With transition-state theory on r²SCAN+rVV10, we obtain for the reaction [C7H6O]* + Ru(tmm)(CO)3 → [C7H6O]Ru(tmm)(CO)2* + CO (Ru(tmm)(CO)3 = tricarbonyl(trimethylenemethane)ruthenium) at a full inhibitor layer of benzaldehyde (bound by benzaldehyde → benzaldehyde*; 2.2 per nm²), less one molecule per cell, on bare TiN(100) slab (1.78 nm² cell, gas at 10 Pa) (remark: not checked against measurements; the separated products may be too high; with estimated vibrations) a −k_B d ln k_des/d(1/T) of the gaseous product at 250 °C of 0.37 eV, a log10(ν_des / s⁻¹) of the gaseous product at 250 °C of 15.8 and a log10 of the desorption rate constant of the gaseous product in s⁻¹ at 250 °C of 12.2. With transition-state theory on ωB97M-V//r²SCAN+rVV10, we obtain for the reaction C7H5O2* + H* → PhCOOH at a full inhibitor layer of benzoic acid (bound by PhCOOH + OH* → C7H5O2* + H2O; 5.0 per nm²) on amorphous HfO2 with 6.7 OH per nm² (1.19 nm² cell) (remark: r2SCAN+rVV10 missed its lab check on layers' densities and losses; one patch of a glass that a learned potential made; the loss may only thin the layer) a log10 of the net turnover frequency in s⁻¹ at 150 °C, neglecting competing reactions of -3.7, a log10 of the net turnover frequency in s⁻¹ at 250 °C, neglecting competing reactions of 0.8, a log10 of the net turnover frequency in s⁻¹ at 350 °C, neglecting competing reactions of 3.8 and a log10 of the net turnover frequency in s⁻¹ at 450 °C, neglecting competing reactions of 5.9. Calculations on the reaction O-[C3H9Si]* + Cu(hfac)2 → O-Cu(hfac)* + [C3H9Si]hfac (Cu(hfac)2 = bis(hexafluoroacetylacetonato)copper) at a full inhibitor layer of (dimethylamino)trimethylsilane (bound by SiMe3(NMe2) + H* → SiC3H9* + C2H7N; 2.8 per nm²) on amorphous SiO2 with 4.1 OH per nm² (1.45 nm² cell) with HSE06-D3(BJ)//r²SCAN+rVV10 (remark: not checked against measurements; crowded by its periodic images; one patch of a glass that a learned potential made; the slab has a lower form) yield an energy barrier with respect to the adsorbed state of 2.85 eV. With rev-vdW-DF2//r²SCAN+rVV10, we obtain for the reaction Ru(tmm)(CO)3 → Ru(tmm)(CO)2* + CO* (Ru(tmm)(CO)3 = tricarbonyl(trimethylenemethane)ruthenium) at a full inhibitor layer of benzoic acid (bound by PhCOOH → C7H5O2* + ½ H2; 1.9 per nm²) on bare Ru(0001) (1.57 nm² cell) (remark: not checked against measurements; the inhibitors move aside, over an unknown barrier; the top is only an upper limit; the top may be a constrained point on the way into the layer) a transition-state level, with the zero of energy at the separated reactants of 1.42 eV and an E_TS(inhibited) − E_TS(uninhibited), each at its best site of 4.76 eV. With transition-state theory on optB88-vdW//r²SCAN+rVV10, we obtain for (1,3-cyclohexadiene)(methylcyclopentadienyl)iridium adsorbed on a full inhibitor layer of aniline (bound by aniline → C6H6N* + ½ H2; 5.4 per nm²) on clean Cu(111) (1.48 nm² cell, gas at 10 Pa) (remark: not checked against measurements; with estimated vibrations) a log10 of the equilibrium site occupancy (fraction of sites) by the intact molecule at 250 °C, neglecting reactions of -9.0. With optB88-vdW//r²SCAN+rVV10, we obtain for the reaction SiH3(NiPr2) → SiH2(NiPr2)* + H* (SiH3(NiPr2) = (diisopropylamino)silane) at a full inhibitor layer of aniline (bound by aniline → C6H6N* + ½ H2; 2.7 per nm²), less one molecule per cell, on bare W(110) (1.48 nm² cell) (remark: not checked against measurements) a transition-state level, with the zero of energy at the separated reactants of -3.09 eV, an energy barrier with respect to the adsorbed state of 0.15 eV and an energy of the adsorbed products relative to the separated reactants of -3.23 eV.